DFT results

Sc<sub>6</sub>Ru<sub>3</sub>Rh<sub>2</sub> in Immm by PET-OMat-S (machine-learned potential) → VRH shear modulus G 36.89 GPa, isotropic Young's modulus in the Voigt–Reuss–Hill (VRH) scheme 99.88 GPa, Poisson's ratio (Voigt–Reuss–Hill average) 0.354, isotropic aggregate V<sub>P</sub> 4.990 km s⁻¹, transverse sound velocity v<sub>t</sub> of the polycrystalline aggregate 2.375 km s⁻¹, Θ<sub>D</sub> (elastic) 303.6 K
SiN in Pnnm by DFT (PBEsol) → VRH shear modulus G 84.67 GPa, isotropic Young's modulus in the Voigt–Reuss–Hill (VRH) scheme 215.2 GPa, Poisson's ratio (Voigt–Reuss–Hill average) 0.271, isotropic aggregate V<sub>P</sub> 9.841 km s⁻¹, transverse sound velocity v<sub>t</sub> of the polycrystalline aggregate 5.516 km s⁻¹